Relaxed structures from a DFT study of the gas-phase ligand exchange InCl3 + Si(CH3)3(N(CH3)2) → In(N(CH3)2)Cl2 + SiCl(CH3)3

They can include metastable forms and fragments. Learned potentials proposed many of the starting structures.

The reactants' complex (5 C, 3 Cl, 15 H, 1 In, 1 N and 1 Si atoms, singlet), relaxed in ωB97X-D3(BJ):
26
pbc="F F F"
In -1.577 1.006 1.809
Cl -3.088 -0.751 1.584
Cl -2.464 3.133 1.442
Cl -0.153 0.941 3.65
C 0.907 1.756 0.356
H 1.492 1.344 1.189
H 0.518 2.74 0.66
H 1.559 1.89 -0.52
N -0.223 0.847 0.034
C -0.963 1.371 -1.141
H -0.342 1.311 -2.05
H -1.882 0.791 -1.294
H -1.24 2.419 -0.965
Si 0.358 -0.861 -0.25
C -0.944 -1.773 -1.211
H -0.647 -2.834 -1.26
H -1.927 -1.725 -0.723
H -1.035 -1.407 -2.245
C 1.928 -0.754 -1.253
H 2.769 -0.333 -0.682
H 2.214 -1.774 -1.56
H 1.8 -0.162 -2.173
C 0.68 -1.652 1.397
H -0.246 -1.816 1.966
H 1.137 -2.639 1.214
H 1.369 -1.07 2.026
